Computed values

With rev-vdW-DF2, we obtain for rock-salt boron nitride a relative energy E_rel (reference: P63/mmc structure) of 1738 meV/atom.